First-principles data

Task: estimate the r2SCAN+rVV10 result for the potassium silver gold chloride K3AgAu2Cl9 (No. 164).
Answer: electric field gradient (EFG) Vzz at gold nuclei 0.87 ×10²¹ V/m², Au quadrupolar asymmetry parameter ηQ 0.00, magnitude of the Au quadrupole coupling constant 11.6 MHz and frequency of the uppermost Au NQR line 5.78 MHz

Q: What does DFT (r2SCAN) give for the 197Au Mössbauer spectrum of LaNiAuAl2 intermetallic (No. 129)?
A: The Mössbauer quadrupole splitting of gold is 0.55 mm/s, the electric field gradient (EFG) Vzz at gold nuclei is 5.21 ×10²¹ V/m² and the Au quadrupolar asymmetry parameter ηQ is 0.00.

Q: What does DFT (r2SCAN) give for the calcium iron silver phosphide CaFeAgP (No. 129) (remark: With all its spins parallel, the crystal lies 80 meV per spin above this order in r2SCAN, which is far less than in the model. So its spins don't follow the model, and none of these values can be relied on)?
A: The magnon velocity (minimum) is 35 km s⁻¹.

Task: estimate the r2SCAN+rVV10 result for CuHgTeCl (Pbam).
Answer: magnitude of the Hg quadrupole coupling constant 497 MHz and frequency of the uppermost Hg NQR line 249 MHz

Q: What does r2SCAN + spin-orbit coupling give for monoclinic NaSbS2 (C2/c)?
A: The S (undoped, 600 K) is -37 μV/K.

Q: What does hybrid DFT (HSE06) give for copper substituting for indium in glassy In–Ga–Zn–O (14.3 at.% In, 14.3 at.% Ga, 14.3 at.% Zn and 57.1 at.% O) (remark: this method failed its lab check; a learned potential made the glass)?
A: The standard deviation of the (0/-1) trap level above EV among sites is 0.30 eV.

Q: What does r2SCAN with HSE06 band edges give for manganese substituting for zinc in AgZnAsO4 (No. 82) (μi fixed by the host's decomposition phases)?
A: The defect formation energy at the valence band maximum (q = +1) is -0.04 eV and the defect formation energy at the valence band maximum (q = 0) is 0.95 eV.

Q: What does r2SCAN + spin-orbit coupling give for C8H12MnN10O2 (No. 9)?
A: The magnetocrystalline anisotropy K is 0.0028 MJ/m³ and the magnetic anisotropy energy (MAE) is 0.0056 meV per magnetic atom.

Task: estimate the DFT (r2SCAN) result for CoRhPt6 (P4/mmm).
Answer: mean Bader charge on cobalt atoms 0.77 e, mean Bader charge on rhodium atoms 0.30 e and mean Bader charge on platinum atoms -0.18 e

Task: estimate the DFT (r2SCAN) result for BiHfIrO6 (P-31c).
Answer: magnitude of the Hf quadrupole coupling constant 933 MHz, frequency of the uppermost Hf NQR line 200 MHz, electric field gradient (EFG) Vzz at iridium nuclei 8.40 ×10²¹ V/m², Ir quadrupolar asymmetry parameter ηQ 0.00, magnitude of the Ir quadrupole coupling constant 166 MHz and frequency of the uppermost Ir NQR line 82.9 MHz

Task: estimate the DD-RSH-CAM result for magnesium substituting for silicon in zincblende Ge0.5Si0.5 (remark: further charges may be stable).
Answer: E(2−/−) - E_VBM 0.72 eV and E_CBM - E(2−/−) 0.28 eV

Task: estimate the r2SCAN+U result for K4Cu3PdF12 (P42/mmc).
Answer: mean atomic volume 13.8 Å³/atom